{"compound": "C", "space_group": "Fd-3m", "system": "B on C's site next to Sn on C's site, charge 0, spin 1/2, about C3v symmetry, nucleus: C with 4 C at 1.52 to 1.54 Å, 3.62 Å from the atom with the most spin, mean of 3 alike", "method": "PBEsol on HSE06 geometries", "¹³C isotropic hyperfine parameter a_iso [MHz]": 13.3, "anisotropic ¹³C HFC A_aniso (A∥ = A_iso + 2A_aniso) [MHz]": 2.18, "Voronoi spin population of the atom [electrons]": 0.016}
{"compound": "4H-silicon carbide", "space_group": "P63mc", "system": "Ca at the Si position (Ca_Si), 4H polytype, charge 0, spin 1, on the quasi-cubic site of Si, about Cs symmetry, nucleus: C with 3 Si at 1.81 to 1.82 Å and 1 Ca at 2.23 Å, 3.72 Å from the atom with the most spin", "method": "HSE06", "¹³C isotropic hyperfine parameter a_iso [MHz]": 7.26, "anisotropic ¹³C HFC A_aniso (A∥ = A_iso + 2A_aniso) [MHz]": 7.83, "Voronoi spin population of the atom [electrons]": 0.155, "integrated s spin density inside the atomic PAW sphere [electrons]": 0.005, "site-projected net spin of p character (PAW sphere) [electrons]": 0.087}